First-principles data

Sc$_{2}$Ni$_{3}$Zn in P6$_{3}$/mmc, #194 by r²SCAN -> L* (CIELAB colour) 84, colour parameter a* 2, b* 7, chroma in the CIE L*a*b* colour space 7
VFe$_{9}$Al$_{2}$ in P4/mmm, #123 by r²SCAN -> L* (CIELAB colour) 83, colour parameter a* 1, b* 3, chroma in the CIE L*a*b* colour space 3
AuSbAs2 in C2/m by r²SCAN -> L* (CIELAB colour) 83, colour parameter a* 0.00, b* 2, chroma in the CIE L*a*b* colour space 2
Sr$_{2}$Cu$_{3}$GaAl$_{4}$ in P$\bar{4}$m2, #115 by r²SCAN -> L* (CIELAB colour) 84, colour parameter a* -4, b* 13, chroma in the CIE L*a*b* colour space 13
BaZn$_{2}$In$_{2}$ in P4/nmm, #129 by r²SCAN -> L* (CIELAB colour) 78, colour parameter a* 3, b* -2, chroma in the CIE L*a*b* colour space 4
YRhZn$_{11}$ in C2/m, #12 by r²SCAN -> L* (CIELAB colour) 81, colour parameter a* 3, b* 3, chroma in the CIE L*a*b* colour space 5
Ba5AgGa2 in I4/mcm by r²SCAN -> L* (CIELAB colour) 78, colour parameter a* 5, b* 14, chroma in the CIE L*a*b* colour space 15
Hf$_{2}$SiAs$_{3}$ in P$\bar{4}$m2, #115 by r²SCAN -> L* (CIELAB colour) 75, colour parameter a* 0.00, b* -1, chroma in the CIE L*a*b* colour space 1
Sc$_{6}$RuCu$_{5}$ in Cmmm, #65 by r²SCAN -> L* (CIELAB colour) 71, colour parameter a* 0.00, b* 3, chroma in the CIE L*a*b* colour space 3
Sc$_{2}$Cu in Cmcm, #63 by r²SCAN -> L* (CIELAB colour) 76, colour parameter a* -3, b* 7, chroma in the CIE L*a*b* colour space 7
SmCoSi$_{3}$ in I4mm, #107 by r²SCAN -> L* (CIELAB colour) 79, colour parameter a* 0.00, b* 1, chroma in the CIE L*a*b* colour space 1
Sc$_{5}$Sn$_{2}$Ge$_{2}$ in Cmce, #64 by r²SCAN -> L* (CIELAB colour) 72, colour parameter a* 2, b* 0.00, chroma in the CIE L*a*b* colour space 2
Sc$_{5}$Pt$_{2}$As in I4/mcm, #140 by r²SCAN -> L* (CIELAB colour) 71, colour parameter a* 3, b* 8, chroma in the CIE L*a*b* colour space 9
Mg$_{3}$AuBi in P2$_{1}$/m, #11 by r²SCAN -> L* (CIELAB colour) 81, colour parameter a* -1, b* -4, chroma in the CIE L*a*b* colour space 4
Mg$_{2}$Rh$_{4}$AlSi in P4/mmm, #123 by r²SCAN -> L* (CIELAB colour) 77, colour parameter a* 0.00, b* 2, chroma in the CIE L*a*b* colour space 2
PtAg$_{3}$Au$_{4}$ in I4/mmm, #139 by r²SCAN -> L* (CIELAB colour) 82, colour parameter a* 3, b* 9, chroma in the CIE L*a*b* colour space 10
InSbTe$_{2}$ in P2$_{1}$/m, #11 by r²SCAN+rVV10 -> L* (CIELAB colour) 85, colour parameter a* 2, b* 1, chroma in the CIE L*a*b* colour space 2
YAu$_{8}$ in I4/mmm, #139 by r²SCAN -> L* (CIELAB colour) 85, colour parameter a* 0.00, b* 26, chroma in the CIE L*a*b* colour space 26
La$_{2}$Ir$_{3}$AgGa$_{4}$ in P$\bar{4}$m2, #115 by r²SCAN -> L* (CIELAB colour) 79, colour parameter a* -1, b* 1, chroma in the CIE L*a*b* colour space 2
BaMgInGa2 in I-4m2 by r²SCAN -> L* (CIELAB colour) 78, colour parameter a* 1, b* -4, chroma in the CIE L*a*b* colour space 4
Sc$_{5}$Mg$_{2}$Pd$_{2}$In in P4/mbm, #127 by r²SCAN -> L* (CIELAB colour) 78, colour parameter a* -3, b* 3, chroma in the CIE L*a*b* colour space 5
Ba2RhIrSn4 in Amm2 by r²SCAN -> L* (CIELAB colour) 68, colour parameter a* 2, b* -2, chroma in the CIE L*a*b* colour space 3
Au₂NdSi₂ in I4/mmm by r²SCAN -> L* (CIELAB colour) 76, colour parameter a* 1, b* -1, chroma in the CIE L*a*b* colour space 1
Au$_{3}$Zn$_{2}$ in Fdd2, #43 by r²SCAN -> L* (CIELAB colour) 87, colour parameter a* -1, b* 1, chroma in the CIE L*a*b* colour space 1
Mg3Rh2Pt in Cmmm by r²SCAN -> L* (CIELAB colour) 83, colour parameter a* -1, b* 5, chroma in the CIE L*a*b* colour space 5
V$_{3}$GeC in Cmcm, #63 by r²SCAN -> L* (CIELAB colour) 77, colour parameter a* 1, b* 5, chroma in the CIE L*a*b* colour space 5
Ti3ReRh2 in P4/mmm by r²SCAN -> L* (CIELAB colour) 80, colour parameter a* -2, b* 4, chroma in the CIE L*a*b* colour space 4
LuMnSi in Pnma, #62 by r²SCAN -> L* (CIELAB colour) 73, colour parameter a* -1, b* -3, chroma in the CIE L*a*b* colour space 3
ordered AuIn$_{1.5}$Ga$_{0.5}$ in P$\bar{4}$m2, #115 by r²SCAN -> L* (CIELAB colour) 88, colour parameter a* -1, b* -5, chroma in the CIE L*a*b* colour space 6
Hf$_{2}$Zr$_{2}$O in P4/mmm, #123 by r²SCAN -> L* (CIELAB colour) 82, colour parameter a* -1, b* 1, chroma in the CIE L*a*b* colour space 2
NiAs-type IrSn in P6$_{3}$/mmc, #194 by r²SCAN -> L* (CIELAB colour) 79, colour parameter a* 2, b* 5, chroma in the CIE L*a*b* colour space 5
Sc$_{6}$Ir$_{5}$Cu in Cmmm, #65 by r²SCAN -> L* (CIELAB colour) 76, colour parameter a* 3, b* 20, chroma in the CIE L*a*b* colour space 21